| formula | symmetry | system | theory | remark | result |
|---|---|---|---|---|---|
| B2 TlLa | - | neutral boron in an interstitial position, 32-atom cell, La-rich | PET-MAD-S 1.6 (machine-learned potential) | - | E_form 1.2 eV |
| GaIr2Ca3 | #167 | neutral iridium interstitial, 24-atom cell | TM | - | DOS near EF (about ±0.4 eV) 0.504 states/eV per atom |
| Hf3O | #182 | oxygen-site fluorine, 1 in 6 | DFT-r2SCAN | - | substitutional energy 2.1 eV |
| NbLi2O3 | #12 | niobium-site indium, 1 in 6 | SCAN+rVV10 | doubtful: it includes the strain energy of another functional's geometry | substitutional energy 2.8 eV |
| BaNi2SnSb | P4/nmm | (100) surface, 9.0 Å film | DFT-HSE06 | - | electron work function 3.7 eV |
| NaSeAsS | #9 | neutral oxygen in an interstitial position, 32-atom cell, from the pure elements | r²SCAN+D3(BJ)-ATM | doubtful: it includes the strain energy of another functional's geometry | E_form -0.8 eV |
| TiCuSb | I4/mmm | (001) surface, 20.1 Å film | WC | doubtful: it includes the strain energy of another functional's geometry | surface energy σ 0.9 J m⁻² |
| Al3Ir | #62 | aluminum-site indium (site 1 of 2), 1 in 24 | DFT-PBEsol | - | substitutional energy 0.8 eV |
| ZrSn2Se6 | R-3 | sheet, 2 layers | DFT (LDA) | doubtful: the gap is so narrow that the bands may be crossed or inverted | calculated Eg^dir 0.348 eV |
| AlCrSe3 | #36 | neutral aluminum vacancy, 30-atom cell | PBEsol+DMFT | - | largest long-lived d-shell local moment in the paramagnetic state 3.275 μ_B; instantaneous d-shell moment (maximum over sites) 3.475 μ_B |
| ordered W0.5Mo0.5Ge2 (010) surface | #65 | 4.1 Å film | DFT (LDA) | doubtful: it includes the strain energy of another functional's geometry | surface energy σ 1.8 J m⁻² |
| AlGa7As7Sb | #160 | neutral antisite antimony on the arsenic sublattice (site 3 of 7), 48-atom cell, from the pure elements | optB86b-vdW | doubtful: it includes the strain energy of another functional's geometry | E_form 0.9 eV |